First-principles data

Within LDA+SOC, Ag2AuSn (space group P3m1) is found to have a density of states N(E) averaged over approximately E_F ± 0.2 eV of 0.319 states/eV per atom.

Within DFT (r2SCAN), LiTiPt6 (space group P4/mmm) is found to have a volume per atom of 14.6 Å³/atom.

wurtzite germanium carbide (space group P63mc) ((0001)-plane biaxial strain: -2.25%, cell clamped out of plane) was studied in DFT (PBEsol), where its static dielectric constant κ equals 10.6.

Within DFT (r2SCAN), ZnN6 (space group C2) ((010) in-plane biaxial strain of +0.8%) is found to have a calculated electronic band gap of 3.81 eV.

Within WC, rutile vanadium dioxide (space group P42/mnm) (magnetic moments in a 90° spiral) (remark: doubtful: differences from other cells or methods may come from unequal k-meshes, smearings or other settings) is found to have a largest single-site spin moment (m_max) of 0.551 μ_B.

Within OFR2, In4N2PSb (space group R3m) is found to have a calculated electronic band gap of 0.00 eV.

Within AM05, Ti2NbTe4 (space group C2/m) is found to have a magnetic moment of 0.00 μB per atom.

Within HISS, rutile SnO2 (space group P42/mnm) (+1.6% uniaxial strain along [110]) is found to have a calculated smallest direct gap of 4.282 eV, an E(ε) − E(0) of 3.597 meV atom⁻¹ and a σ (uniaxial, tension positive) of 6.163 GPa. Measurements on SnO2 (P42/mnm) find a band gap of 3.6 eV (n-type).